r2SCAN ΔSCF on r2SCAN+rVV10 geometries gives an N atom (bonded to 2 C and Al; one of 3 alike) of intact adsorbed Al(NMe2)3 on Ir(111) surface with a 1/4 ML (2×2) oxygen overlayer in fcc hollow sites (at a coverage of 0.98/nm²) (remark: not checked against measurements) a core-level N 1s binding-energy shift (relative to N bonded to 2 C and Al in gaseous Al(NMe2)3, after adding the adsorbate-free surface's work function) of -0.03 eV, an initial-state part of the N 1s shift (relative to N bonded to 2 C and Al in gaseous Al(NMe2)3, after adding the adsorbate-free surface's work function) of 2.45 eV and a final-state (screening) part of the N 1s shift (relative to N bonded to 2 C and Al in gaseous Al(NMe2)3, after adding the adsorbate-free surface's work function) of -2.48 eV. DFT-r2SCAN predicts that an In atom (bonded to 6 O; to 5 O without the defect; 2.88 Å from the defect) at interstitial H (charge -1; as a hydroxyl; nearest metals Zn at 2.4 Å, In at 2.6 Å, In at 2.6 Å, In at 2.7 Å and In at 2.9 Å) in amorphous In-Zn mixed oxide with a molar In-to-Zn ratio of 5:1 (remark: not checked against measurements; a learned potential made the glass; metals trap two of the electrons, and in HSE06 such forms are almost never as stable as charge +1; includes a lasting rearrangement of the glass; without the cell's charged background, about 0.2 eV higher per unit of positive charge; with the core hole its sign may differ) has an In 1s binding energy shift in the initial-state approximation, relative to the In mean in the pristine film of 0.03 eV and an initial-state chemical shift of the In 1s XPS binding energy from the same atom's defect-free value of -0.27 eV. RPBE predicts that diffusion of fluorine along the Σ3 (112)[1-10] symmetrical tilt grain boundary in face-centered cubic aluminum (remark: the same calculation in r2SCAN missed its lab check) has an E_seg relative to the most stable bulk Al site (negative = bound) of -0.47 eV. B3LYP-D4/C-PCM gives the transition state in the aqueous cleavage of the Zn-S bond of Zn(OH)(H2O)2-SH (a cluster model of ZnS) by HBr (3 further explicit waters, etchant at 1 mol/L, its parts already together, direct path with no adduct; at this point: Zn-Br forms and Zn-S breaks) a Zn–S distance to the leaving group of 3.018 Å, a magnitude of the imaginary wavenumber of 95 cm⁻¹, a d(Zn–Br) of the forming bond of 2.483 Å and an entering group–reaction centre–leaving group angle of 168 degrees. RPBE + harmonic transition-state theory on rescaled rev-vdW-DF2 geometries and vibrations gives O diffusion away from the bulk at the Si-terminated ZrSi2(021) surface (lattice axes ordered c < a < b, 1.6 O/nm², outward from the preferred site in the top 2.58 Å to the preferred surface site) (remark: not checked against measurements; a lower route may have been missed) a log10 of the rate coefficient in 1/s at 200 °C of 3.7, a log10 of the rate coefficient in 1/s at 300 °C of 5.4 and a log10 of the rate coefficient in 1/s at 400 °C of 6.5. HSE06 on r2SCAN geometries predicts that an O atom (neighbours Ga at 1.89 Å (which has 4 O), Ga at 1.90 Å (3 O), In at 2.14 Å (5 O), In at 2.45 Å (6 O); 2.51 Å from the defect) at an O vacancy holding one H (charge +1; as H on metal; the missing O was bonded to 2 In and 2 Ga; nearest metals Ga at 1.8 Å, Ga at 2.1 Å, In at 2.5 Å, In at 2.6 Å and In at 3.6 Å) in amorphous InGaZnO_x (In/Ga/Zn molar ratio 3/2/1) (remark: such values missed their lab check; a learned potential made the glass) has a C_Q(¹⁷O) of 4.17 MHz and an EFG tensor asymmetry of 0.56. HSE06 on r2SCAN+rVV10 geometries predicts that Ge-substituted 2H-MoS2 (P63/mmc, 2.08% of S replaced, N_Ge = 7.7×10²⁰ cm⁻³) (layered bulk, periodic dopants (q = 0), undoped r2SCAN+rVV10 cell, w/o SOC) (remark: not checked against measurements) has a separation of the K conduction valley above the conduction band edge in the pristine host of 0.001 eV and a change on doping in the energy of the conduction valley at K relative to the band edge of 0.043 eV. PBE0-D3(BJ) on r2SCAN+rVV10 geometries gives one Ne atom in glassy InGaZnO4 (remark: not checked against measurements; a learned potential made the glass) an E(host + gas) − E(host) − E(free gas) at the most stable site (median of 5 cells) of 0.63 eV. transition-state theory with Eckart tunneling on r2SCAN-D4//ωB97X-D3(BJ) gives the gas-phase oxidative addition Rh(EtCp)(CO) + CH3OH → RhH(CH3O)(EtCp)(CO) (remark: the same calculation in ωB97M-V missed its lab check on rates; may be far slower at low pressure) a log10 of the bimolecular rate constant in cm³/(molecule·s) at 100 °C (high-pressure limit) of -11.9, a log10 of the bimolecular rate constant in cm³/(molecule·s) at 200 °C (high-pressure limit) of -12.6, a log10 of the bimolecular rate constant in cm³/(molecule·s) at 300 °C (high-pressure limit) of -13.0 and a log10 of the bimolecular rate constant in cm³/(molecule·s) at 400 °C (high-pressure limit) of -13.3. DFT-HSE06 gives an O atom (bonded to 2 Si at 1.61 to 1.70 Å with an angle of 161°; 1.7 Å from the defect's centre; at the Si0.5Ge0.5/SiO2 interface at the channel's lower face) at a Si dangling bond (backed by one Ge, one O and one Si) (charge -1; at the Si0.5Ge0.5/SiO2 interface at the channel's lower face) in a stack of HfO2/SiO2 bilayer on (001)-oriented Si0.5Ge0.5 epitaxially strained to the Si lattice (remark: one small model of the interface; the alloy is an ordered stand-in) a ground-state intrinsic atomic orbital (IAO) charge on the oxygen atom of -0.90 e. rev-vdW-DF2//r2SCAN+rVV10 predicts that the etch step (*C)SiF3 + HF(g) → *CH + SiF4(g) (HF breaking the last Si-C back bond; once the site has reacted with 2 HF) on 4H-SiC(0001), with one H on each top Si atom (0.98 nm² cell) (remark: r2SCAN+rVV10 missed its lab check on barriers; a higher saddle may lie on the way; on the hexagonally stacked one of this polytype's two terraces; other bonds change too; the saddle covers only a later part of the step) has an intrinsic activation barrier (referenced to the adsorbed reactants) of 1.27 eV and a transition-state energy relative to the separated reactants of 1.07 eV. HSE06-D3(BJ)//r2SCAN+rVV10 predicts that the etch step (*O)2SiF2 + ClF3(g) → (*O)SiF3 + *OClF2 (ClF3 breaking the Si-O back bond; once the site has reacted with 1 HF) on amorphous SiO2 with 4.1 OH per nm² (at the Si that starts bonded to F at 1.57, F at 1.58, O at 1.60 and O at 1.61 Å, whose 1.61 Å bond breaks, 1.45 nm² cell) (remark: r2SCAN+rVV10 missed its lab check on barriers; a higher saddle may lie on the way; a lower path may exist; one patch of a glass that a learned potential made; one site of one small amorphous model; the surface is metastable, as it has a lower form) has an intrinsic activation barrier (referenced to the adsorbed reactants) of 0.65 eV, a transition-state energy relative to the separated reactants of 0.18 eV, an Ea,rev of 0.70 eV and a largest energy rise from any state to a later one on the reaction profile (overall barrier) of 0.65 eV. HSE06-D3(BJ)//r2SCAN+rVV10 with a ωB97M-V cluster correction predicts that the etch step (*N)2(*NH)TiF + HF(g) → (*N)2TiF2···*NH2 (HF adding across the Ti-N back bond (to *NH); Ti in place of the reacting Si atom) on β-Si3N4(0001) with surface group densities of 6.0 nm⁻² for NH2 and 6.0 nm⁻² for NH (simulation box with 1.50 nm² in-plane area) (remark: r2SCAN+rVV10 missed its lab check on barriers) has an intrinsic activation barrier (referenced to the adsorbed reactants) of 0.74 eV, a transition-state energy relative to the separated reactants of 0.04 eV and an Ea,rev of 0.96 eV. DFT-r2SCAN gives a gallium dangling bond back-bonded to three nitrogen atoms near the interface of SiO2 on polar Al0.25Ga0.75N faces (0.6 Å into the Al0.25Ga0.75N from interface 1, the metal face, (0001), of Al0.25Ga0.75N against SiO2, total charge 0, reaction: among the atoms of Ga-H + HCl, a step that breaks Ga-O, Ga-H and Cl-H and forms Al-Cl and H-H) (remark: one path at one site in one model; a more direct path may be much lower; an end point may not be fully relaxed; may include a change elsewhere in the stack; more than one step, with one saddle converged; the path dips below its end; only H's modes are counted, with one too many at the saddle; not checked against measurements) a zero-point vibrational energy (ZPVE) correction to the forward barrier height, with H of -0.013 eV, a ZPE(TS) − ZPE(initial state), D isotope of -0.009 eV, a ZPE correction to the reverse activation energy (H) of 0.033 eV, a ΔE_ZPE,rev (D) of 0.023 eV, a reaction-energy shift from zero-point motion for ¹H of -0.045 eV and a ZPE correction to the reaction energy (D) of -0.032 eV. r2SCAN+rVV10 gives a metal-ferroelectric-metal stack of (001)-oriented P4mm BaTiO3 and Pt(001) electrodes at zero bias (17 cation planes, BaO-terminated, fcc Pt strained to the film, abrupt single-domain model, Sr in place of all the outermost cations at the top interface, polarized toward the top interface) (remark: not checked against measurements) a P⊥(mid-film)/P⊥(bulk) of 98 %. DFT-r2SCAN gives a Ga atom (with a share of the trapped electrons; neighbours O at 1.87, 1.92 and 1.96 Å; nearest metal In at 3.07 Å; 1.59 Å from the defect) at an O vacancy (charge 0; the missing O was bonded to 2 In and 2 Ga; nearest metals Ga at 1.6 Å, In at 2.0 Å, In at 2.2 Å, Ga at 2.2 Å and Zn at 3.5 Å) in amorphous InGaZnO_x (In/Ga/Zn molar ratio 2/3/1) (remark: such values missed their lab check; a learned potential made the glass) a C_Q (e²qQ/h) of ⁷¹Ga of 7.6 MHz and an EFG tensor asymmetry of 0.66.